First-principles data

crystal, case, theory, remark, "fraction of the bulk polar displacement present at the slab centre, along the bulk polar direction [%]", magnitude of the in-plane cation off-centering relative to the anions at the slab center [Å], "cation off-centering with respect to the anion sublattice in the middle of the film, toward the positive face [Å]"
"freestanding (011)-oriented ZrO2 thin film 8 cation layers thick, cut from the ferroelectric orthorhombic Pca2_1 phase", "polar c axis, +3% in-plane biaxial strain, 1 OH⁻ on the P+ face and 1 H⁺ on the P− face per 40 Å²", r2SCAN+rVV10, not checked against measurements, 114, 0.202, 0.201